DFT results

[scalar-relativistic ωB97M-V] single gas-phase pair of neutral P and V atoms, spin treatment: unrestricted, state: lowest found (remark: unlike r2SCAN's): N↑ − N↓ at 1.1 Å separation = 2, N↑ − N↓ at 1.2 Å separation = 2, N↑ − N↓ at 1.4 Å separation = 2
[scalar-relativistic r2SCAN] single gas-phase pair of neutral Ca and Zr atoms, spin treatment: unrestricted, state: lowest found: N↑ − N↓ at 2 Å separation = 4
[scalar-relativistic CCSD(T)] single gas-phase pair of neutral Al and Hf atoms, spin treatment: unrestricted, state: lowest found (remark: unlike r2SCAN's): N↑ − N↓ at 0.6 Å separation = 1, N↑ − N↓ at 1.1 Å separation = 1
[scalar-relativistic CCSD(T)] isolated neutral La–La atom pair, spin treatment: unrestricted, state: lowest found (remark: unlike r2SCAN's): N↑ − N↓ at 2 Å separation = 0.00, N↑ − N↓ at 2.6 Å separation = 0.00
[scalar-relativistic r2SCAN] an isolated pair of neutral Fe and Se atoms, lowest electronic state found, spin-unrestricted: N↑ − N↓ at 1.2 Å separation = 4, N↑ − N↓ at 1.3 Å separation = 4, N↑ − N↓ at 1.4 Å separation = 4, N↑ − N↓ at 1.5 Å separation = 4, N↑ − N↓ at 1.6 Å separation = 4, N↑ − N↓ at 1.8 Å separation = 4
[scalar-relativistic Hartree-Fock] an isolated pair of neutral Cd and Sn atoms, lowest electronic state found, spin-unrestricted (remark: unlike r2SCAN's): N↑ − N↓ at 0.5 Å separation = 2, N↑ − N↓ at 1.1 Å separation = 2
[scalar-relativistic r2SCAN] single gas-phase pair of neutral Li and Rh atoms, spin treatment: unrestricted, state: lowest found: N↑ − N↓ at 1.4 Å separation = 0.00, N↑ − N↓ at 1.5 Å separation = 2, N↑ − N↓ at 1.6 Å separation = 2, N↑ − N↓ at 1.8 Å separation = 2, N↑ − N↓ at 2 Å separation = 2
[scalar-relativistic r2SCAN] single gas-phase pair of neutral Ba and Ta atoms, spin treatment: unrestricted, state: lowest found: N↑ − N↓ at 0.4 Å separation = 1, N↑ − N↓ at 0.45 Å separation = 1, N↑ − N↓ at 0.5 Å separation = 1, N↑ − N↓ at 0.6 Å separation = 1, N↑ − N↓ at 0.7 Å separation = 3, N↑ − N↓ at 0.8 Å separation = 1
[scalar-relativistic r2SCAN] an isolated pair of neutral Se and Au atoms, lowest electronic state found, spin-unrestricted: N↑ − N↓ at 0.4 Å separation = 1, N↑ − N↓ at 0.45 Å separation = 1, N↑ − N↓ at 0.5 Å separation = 1, N↑ − N↓ at 0.6 Å separation = 1, N↑ − N↓ at 0.7 Å separation = 1, N↑ − N↓ at 0.8 Å separation = 1
[scalar-relativistic Hartree-Fock] single gas-phase pair of neutral Sc and As atoms, spin treatment: unrestricted, state: lowest found (remark: unlike r2SCAN's): N↑ − N↓ at 1.8 Å separation = 2
[scalar-relativistic r2SCAN] an isolated pair of neutral Li and Cl atoms, lowest electronic state found, spin-unrestricted: N↑ − N↓ at 0.35 Å separation = 0.00, N↑ − N↓ at 0.4 Å separation = 0.00, N↑ − N↓ at 0.45 Å separation = 0.00, N↑ − N↓ at 0.5 Å separation = 0.00, N↑ − N↓ at 0.6 Å separation = 0.00, N↑ − N↓ at 0.7 Å separation = 0.00
[scalar-relativistic r2SCAN] single gas-phase pair of neutral Ar and Ti atoms, spin treatment: unrestricted, state: lowest found: N↑ − N↓ at 3 Å separation = 4
[scalar-relativistic LDA] single gas-phase pair of neutral Li and Pb atoms, spin treatment: unrestricted, state: lowest found (remark: unlike r2SCAN's): N↑ − N↓ at 1.5 Å separation = 1
[scalar-relativistic r2SCAN] single gas-phase pair of neutral Rb and Re atoms, spin treatment: unrestricted, state: lowest found: N↑ − N↓ at 0.8 Å separation = 0.00, N↑ − N↓ at 0.9 Å separation = 0.00, N↑ − N↓ at 1 Å separation = 2, N↑ − N↓ at 1.1 Å separation = 2, N↑ − N↓ at 1.2 Å separation = 2, N↑ − N↓ at 1.3 Å separation = 2
[scalar-relativistic Hartree-Fock] single gas-phase pair of neutral In and W atoms, spin treatment: unrestricted, state: lowest found (remark: unlike r2SCAN's): N↑ − N↓ at 2.6 Å separation = 7
[scalar-relativistic r2SCAN] single gas-phase pair of neutral Be and O atoms, spin treatment: unrestricted, state: lowest found: N↑ − N↓ at 1.2 Å separation = 0.00